First-principles data

Calculations on a two-dimensional (2D) nanosheet of PbSe (space group #63) (3L) with PBE0@PBE yield an ionization potential of 5.13 eV.

With DFT (PBEsol), we obtain for an AlP(0001) slab (space group #166) (d_slab = 6.6 Å) an ionization potential of 5.64 eV.

With RPBE+D3, we obtain for an ordered Bi₂S₁.₅Te₁.₅(010) slab (space group #8) (d_slab = 4.2 Å) an ionization potential of 4.72 eV.

Calculations on a two-dimensional (2D) nanosheet of Ga₆TeSe₂S₃ with DFT (PBE) (remark: doubtful) yield an ionization potential of 5.68 eV.